{"formula": "hexagonal GaTiB", "sg": "#187", "xc": "DFT-PBEsol", "elastic Debye temperature [K]": 615.4}